DFT results

Within rev-vdW-DF2//r²SCAN+rVV10, the reaction Zn(CF3COO)2* → Zn vacancy + Zn(CF3COO)2(g) at a top Zn atom (originally bonded to 5 F) on (110) surface of ZnF2 (1.65 nm² cell) (remark: not checked against measurements; a state may be metastable) is found to have a desorption energy (E_des) of the etch product of 3.21 eV.
The reaction Ni(en)* + 2 Cl* → NiCl2(en)(g) (en = ethylenediamine) at the added Ni atom (originally bonded to 4 Cl) on NiCl2(10-14) carrying one additional NiCl2 formula unit (1.44 nm² cell) was studied in HSE06-D3(BJ)//r²SCAN+rVV10 (remark: not checked against measurements), where its desorption energy (E_des) of the etch product equals 1.97 eV.
The reaction Cu(NMe3)2* + Cl* → Cu vacancy + CuCl(NMe3)2(g) at a top Cu atom (originally bonded to 3 Cl) on (110) surface of CuCl (1.60 nm² cell) was studied in ωB97M-V//r²SCAN+rVV10 (remark: not checked against measurements; the whole slab distorted, so it may not be the real surface), where its desorption energy (E_des) of the etch product equals 2.23 eV.
Within r²SCAN+rVV10, the reaction Si(OCH3)4* + 4 H* (on O) → Si vacancy holding 4 H + Si(OCH3)4(g) at a top Si atom (originally bonded to 4 O) on amorphous SiO2 with a free OH coverage of 1.4 per nm² (1.45 nm² cell) (remark: not checked against measurements; a state may be metastable; another Si also takes a fifth neighbour, which the equation doesn't show; one patch of a glass that a learned potential made; the site is in a strained three-membered ring; the surface is metastable, as it has a lower form) is found to have a desorption energy (E_des) of the etch product of 1.76 eV.
Within RPBE//r²SCAN+rVV10, the reaction La(NH2)2* + Cl* → La vacancy + LaCl(NH2)2(g) at a top La atom (originally bonded to 8 Cl) on (10-10) surface of LaCl3 (1.96 nm² cell) (remark: not checked against measurements) is found to have a desorption energy (E_des) of the etch product of 2.56 eV.
Within rev-vdW-DF2//r²SCAN+rVV10, the reaction Hf(DME)* + 4 F* → Hf vacancy + HfF4(DME)(g) (DME = 1,2-dimethoxyethane) at a top Hf atom (originally bonded to 6 F) on (100) surface of HfF4 (1.52 nm² cell) (remark: not checked against measurements) is found to have a desorption energy (E_des) of the etch product of 3.02 eV.
The reaction Ga(C2H5)* + 2 F* → Ga vacancy + GaF2(C2H5)(g) at a top Ga atom (originally bonded to 5 F) on amorphous GaF3 (1.39 nm² cell) was studied in rev-vdW-DF2//r²SCAN+rVV10 (remark: not checked against measurements; one site of one small amorphous model), where its desorption energy (E_des) of the etch product equals 2.76 eV.
Within RPBE//r²SCAN+rVV10, the reaction Ni(py)2* + 2 F* → Ni vacancy + NiF2(py)2(g) (py = pyridine) at a top Ni atom (originally bonded to 5 F) on NiF2(110) (1.20 nm² cell) (remark: not checked against measurements; a state may be metastable; a structure isn't fully relaxed; another spin state is close in energy) is found to have a desorption energy (E_des) of the etch product of 1.35 eV.